Calculated properties

crystal, symmetry, system, theory, result
ordered Sr0.25Ca0.75Se, "R-3m, No. 166", -, r2SCAN+rVV10, mass per unit volume 4.04 g cm⁻³; energy above the lowest-energy combination of other phases 9 meV per atom; cohesive energy Ec 4.76 eV/atom
HfNb3N6, P21/m, neutral N vacancy, r²SCAN, vacancy-induced change in total magnetic moment 0.00 μ_B
Cu2NiCoTe8, P-3m1, -, r2SCAN+rVV10, volume 22.7 A^3/atom
CaHf8O17, "R3, No. 146", -, r²SCAN, enthalpy of formation -3.71 eV/atom